[OFR2] Ta3AlB8 (P6/mmm): density of electronic states g(E) within roughly 0.4 eV on either side of the Fermi level = 0.237 states/eV per atom